Computed values

## wolframite-type InVO4 (P2/c), Ag substituting for In, 1 in 4
DFT-r2SCAN results
cell length a: 4.737 angstrom
lattice parameter b: 5.692 angstrom
lattice parameter c: 4.919 angstrom
average distance from the dopant site to its 6 nearest neighbors: 2.179 angstrom
relative variation of the volume per atom: 0.541 %

## LuMoO4 (C2/c), Zr-for-Lu substitution, sublattice concentration 1/4
DFT-r2SCAN results
cell length a: 6.832 angstrom
lattice parameter b: 10.74 angstrom
lattice parameter c: 5.026 angstrom
average distance from the dopant site to its 8 nearest neighbors: 2.232 angstrom
relative variation of the volume per atom: -1.800 %

## HgSb2 (P-3m1), Bi substituting for Sb, 5.56% Bi
DFT-r2SCAN results
cell length a: 4.258 angstrom
lattice parameter c: 5.737 angstrom
average distance from the dopant site to its 6 nearest neighbors: 3.122 angstrom
relative variation of the volume per atom: 0.539 %

## cotunnite-type manganese(II) fluoride
DFT-HSE06 results
remark: not the ground state
cell length a: 5.478 angstrom
lattice parameter b: 3.543 angstrom
lattice parameter c: 7.016 angstrom
volumetric mass density: 4.533 g/cm3
average nearest-neighbor distance ⟨dNN⟩: 2.119 angstrom
minimum distance between any two atoms: 2.114 angstrom
observed: MnF2 (P42/mnm): density 3.98 g/cm³ (given as specific gravity)

## In4NAs3 (P21), Fe substituting for In (site 2 of 4), 1 in 16
DFT-r2SCAN results
cell length a: 7.146 angstrom
lattice parameter b: 7.035 angstrom
lattice parameter c: 7.142 angstrom
average distance from the dopant site to its 2 nearest neighbors: 2.029 angstrom
relative variation of the volume per atom: -1.266 %

## ZrSnS2Se2 (C2/m)
r²SCAN+D3(BJ) results
cell length a: 13.67 angstrom
lattice parameter b: 3.728 angstrom
lattice parameter c: 6.568 angstrom
volumetric mass density: 4.822 g/cm3
average nearest-neighbor distance ⟨dNN⟩: 2.612 angstrom
average bond length from Zr to its 6 closest atoms: 2.628 angstrom

## CaRuBi2O8 (P2/m)
DFT-PBEsol results
cell length a: 4.904 angstrom
lattice parameter b: 6.739 angstrom
lattice parameter c: 4.965 angstrom

## YRh3P (I4mm)
DFT-r2SCAN results
cell length a: 3.963 angstrom
lattice parameter c: 10.40 angstrom

## Ti3Ga2N (P4132), S-for-N substitution, sublattice concentration 1/4
DFT-r2SCAN results
cell length a: 6.939 angstrom
average distance from the dopant site to its 6 nearest neighbors: 2.334 angstrom
relative variation of the volume per atom: 4.662 %

## Cd5ZnTe6 (I222), Se-for-Te substitution (next to 3 Cd and 1 Zn), sublattice concentration 1/12
DFT-PBEsol results
cell length a: 4.505 angstrom
lattice parameter b: 7.650 angstrom
lattice parameter c: 20.19 angstrom
average distance from the dopant site to its 4 nearest neighbors: 2.652 angstrom
relative variation of the volume per atom: -1.546 %

## AgFeF4 (Cmcm), Ru substituting for Fe, 1 in 6
DFT-r2SCAN results
remark: not the ground state
cell length a: 3.905 angstrom
lattice parameter b: 11.28 angstrom
lattice parameter c: 7.518 angstrom
average distance from the dopant site to its 6 nearest neighbors: 1.971 angstrom
relative variation of the volume per atom: 0.695 %

## Sc4O (C2/c), Mo-for-Sc substitution (14-fold site), sublattice concentration 1/24
DFT-r2SCAN results
cell length a: 6.361 angstrom
lattice parameter b: 11.37 angstrom
lattice parameter c: 5.257 angstrom
average distance from the dopant site to its 2 nearest neighbors: 2.199 angstrom
relative variation of the volume per atom: -2.048 %

## InGaTe2 (P3m1)
HSE06+D3 results
cell length a: 4.192 angstrom
lattice parameter c: 35.46 angstrom

## YAl4Sn (F-43m)
DFT-r2SCAN results
cell length a: 7.811 angstrom

## Cd2SnO4 (Pbam), Al substituting for Sn, 1 in 4
DFT-r2SCAN results
cell length a: 5.554 angstrom
lattice parameter b: 9.858 angstrom
lattice parameter c: 3.153 angstrom
average distance from the dopant site to its 6 nearest neighbors: 1.957 angstrom
relative variation of the volume per atom: -2.786 %

## In5AlP4Sb2 (P1), Ge-for-In substitution (site 1 of 5), sublattice concentration 1/20
DFT-r2SCAN results
cell length a: 4.290 angstrom
lattice parameter b: 7.401 angstrom
lattice parameter c: 11.28 angstrom
average distance from the dopant site to its 4 nearest neighbors: 2.498 angstrom
relative variation of the volume per atom: -0.260 %

## Ge3Si7 (I-4m2)
DFT-r2SCAN results
cell length a: 3.894 angstrom
lattice parameter c: 27.55 angstrom

## tetragonal yttrium niobate, Re-for-Nb substitution, sublattice concentration 1/8
DFT-r2SCAN results
cell length a: 5.196 angstrom
lattice parameter c: 10.98 angstrom
average distance from the dopant site to its 4 nearest neighbors: 1.863 angstrom
relative variation of the volume per atom: -0.123 %

## Zr5Cu3 (P4/mmm)
DFT-r2SCAN results
cell length a: 3.209 angstrom
lattice parameter c: 14.59 angstrom

## Cu2In3 (P-3m1)
DFT-r2SCAN results
cell length a: 4.492 angstrom
lattice parameter c: 5.510 angstrom

## B2 VRu (Pm-3m), Lu substituting for V, 12.5% Lu
DFT-PBEsol results
cell length a: 3.015 angstrom
average distance from the dopant site to its 8 nearest neighbors: 2.711 angstrom
relative variation of the volume per atom: 4.503 %

## BaYCu2Ge2 (P-3m1), La-for-Ba substitution, sublattice concentration 1/4
DFT-r2SCAN results
cell length a: 4.315 angstrom
lattice parameter c: 8.074 angstrom
average distance from the dopant site to its 20 nearest neighbors: 3.734 angstrom
relative variation of the volume per atom: -2.197 %

## Cu2Sn (P4/nmm), Ga substituting for Sn, 1 in 8
DFT-r2SCAN results
cell length a: 3.865 angstrom
lattice parameter c: 6.192 angstrom
average distance from the dopant site to its 9 nearest neighbors: 2.651 angstrom
relative variation of the volume per atom: -1.769 %

## SnSi4C (Imm2)
DFT-r2SCAN results
cell length a: 3.666 angstrom
lattice parameter b: 3.778 angstrom
lattice parameter c: 16.05 angstrom